First-principles data

r²SCAN+rVV10 predicts that an Ag (110) contact to SnS$_2$ monolayer has a unrelaxed work of separation of 0.979 J/m², a spacing of 2.22 Å, a work function of the contact of 4.15 eV and a change of vacuum level on adding the sheet of 0.918 eV. r²SCAN+rVV10 gives monolayer WSe2 on VSe2 a unrelaxed work of separation of 0.354 J/m², a spacing of 3.25 Å, a work function of the contact of 5.22 eV and a change of vacuum level on adding the sheet of -0.241 eV. r²SCAN+rVV10 predicts that a Pd (100) contact to WSSe monolayer (Se side down) has a unrelaxed work of separation of 1.36 J/m², a spacing of 2.40 Å, a work function of the contact of 5.17 eV and a change of vacuum level on adding the sheet of 0.0493 eV. r²SCAN+rVV10 predicts that an IrO$_2$ (110) contact to InSe monolayer has a unrelaxed work of separation of 0.596 J/m², a spacing of 2.02 Å, a work function of the contact of 5.97 eV and a change of vacuum level on adding the sheet of -1.00 eV. r²SCAN+rVV10 predicts that a Nb$_2$CS$_2$ contact to HfSe$_2$ monolayer has a unrelaxed work of separation of 0.277 J/m², a spacing of 3.32 Å, a work function of the contact of 5.79 eV and a change of vacuum level on adding the sheet of -0.118 eV. r²SCAN+rVV10 gives a ZrN (100) contact to SnSe monolayer (remark: the sheet didn't stay whole) a unrelaxed work of separation of 1.35 J/m², a spacing of 2.89 Å, a work function of the contact of 2.25 eV and a change of vacuum level on adding the sheet of 1.23 eV. r²SCAN+rVV10 gives monolayer SnO on Mg(0001) a unrelaxed work of separation of 0.328 J/m², a spacing of 2.93 Å, a work function of the contact of 3.90 eV and a change of vacuum level on adding the sheet of -0.232 eV. r²SCAN+rVV10 predicts that an In (001) contact to PtTe$_2$ monolayer has a unrelaxed work of separation of 0.518 J/m², a spacing of 3.01 Å, a work function of the contact of 4.11 eV and a change of vacuum level on adding the sheet of 0.408 eV. r²SCAN+rVV10 predicts that a 1T-TaSe$_2$ contact to WSe$_2$ monolayer has a unrelaxed work of separation of 0.301 J/m², a spacing of 3.43 Å and a work function of the contact of 4.84 eV. r²SCAN+rVV10 gives monolayer PdSe2 on PdTe2 a unrelaxed work of separation of 0.319 J/m², a spacing of 3.07 Å, a work function of the contact of 4.80 eV and a change of vacuum level on adding the sheet of -0.0205 eV. r²SCAN+rVV10 predicts that a ZrSiSe contact to MoTe$_2$ monolayer has a unrelaxed work of separation of 0.301 J/m², a spacing of 3.58 Å, a work function of the contact of 4.88 eV and a change of vacuum level on adding the sheet of -0.0260 eV. r²SCAN+rVV10 gives a Ca$_2$N contact to WSSe monolayer (S side down) a unrelaxed work of separation of 1.66 J/m², a spacing of 2.55 Å, a work function of the contact of 3.57 eV and a change of vacuum level on adding the sheet of 0.401 eV.